Calculated properties

Si(001)/SiO2 interface, model 4, Si dangling bond (backed by three Si, a centre of the Pb family) near the interface, 1.3 Å into the Si from interface 1, total charge 0, reaction: Si• + H2 → Si-H + H
functional: DFT-HSE06
remark: one path at one site in one model; the released atom ends up bonded, not free; this method missed its lab check
forward barrier: 0.59 eV
reverse barrier: 0.44 eV
reaction energy (final less initial state): 0.15 eV

oxygen atom at a regular site near the amorphous HfO2/amorphous InGa3Zn2O8 interface, 5.5 Å into the amorphous HfO2 from interface 2, total charge +1, reaction: O-H → H on another O, sought towards the channel's middle
functional: DFT-HSE06
remark: one path at one site in one model; not checked against measurements
forward barrier: 0.03 eV
reverse barrier: 0.70 eV
reaction energy (final less initial state): -0.67 eV

trivalent carbon defect bonded to three silicon atoms near the interface of SiO2 on the polar faces of 4H-SiC, 0.8 Å into the 4H-SiC from interface 2, the C face, (000-1), of 4H-SiC against SiO2, total charge 0, reaction: C-H + H2O → C-OH + H2
functional: DFT-r2SCAN
remark: one path at one site in one model; not checked against measurements
forward barrier: 4.09 eV
reverse barrier: 1.81 eV
reaction energy (final less initial state): 2.29 eV

oxygen atom at a regular site near the amorphous Al2O3/amorphous InGaZnO4 interface, 6.4 Å into the amorphous InGaZnO4 from interface 1, total charge +1, reaction: among the atoms of O-H, a step that breaks In-O, Zn-O and O-H and forms Zn-O and O-H
functional: DFT-HSE06
remark: one path at one site in one model; a more direct path may be much lower; not checked against measurements
forward barrier: 0.69 eV
reverse barrier: 0.36 eV

oxygen vacancy near the a-SiO2/a-InGaZnO4 interface (model 2), 5.4 Å into the amorphous SiO2 from interface 1, total charge 0, reaction: Si-Si + H2O → Si-OH + H-Si
functional: r2SCAN+rVV10
remark: one path at one site in one model; may include a change elsewhere in the stack; not checked against measurements
forward barrier: 2.44 eV
reverse barrier: 2.46 eV
reaction energy (final less initial state): -0.02 eV

an N vacancy near the interface of SiO2 on GaN(1-100), 0.5 Å into the GaN from interface 1, total charge +2, reaction: H in the N vacancy → the vacancy + H on a nearby anion
functional: DFT-HSE06
remark: one path at one site in one model; not checked against measurements
forward barrier: 2.35 eV
reverse barrier: 3.07 eV
reaction energy (final less initial state): -0.72 eV

oxygen atom at a regular site near the amorphous Al2O3/amorphous In3GaZn2O8 interface, 3.2 Å into the amorphous Al2O3 from interface 1, total charge +1, reaction: O-H → H on another O, sought towards the channel's middle
functional: HISS
remark: one path at one site in one model; an end point may not be fully relaxed; not checked against measurements
forward barrier: 0.51 eV
reverse barrier: 0.20 eV
reaction energy (final less initial state): 0.31 eV

an O vacancy near the interface of HfO2/SiO2 on Si0.5Ge0.5(001) strained to Si, 0.3 Å into the Si0.5Ge0.5 from interface 1, the upper (001) face of Si0.5Ge0.5 against SiO2, total charge 0, reaction: Si-Si + H2 → Si-H + H-Si
functional: r2SCAN+rVV10
remark: one path at one site in one model; not checked against measurements
forward barrier: 2.37 eV
reverse barrier: 1.48 eV
reaction energy (final less initial state): 0.89 eV